Calculated properties

orthorhombic barium titanium oxide (BaTiO3) (Pbcm, #57), (0 1 0) facet / r²SCAN+rVV10 / surface energy 0.83 J/m2
α-AlNaO2 (R-3m, #166) / r²SCAN / formation energy -2.81 eV atom⁻¹; vs experiment: AlNaO2 (Pna21): formation enthalpy = -1133 kJ/mol (298 K)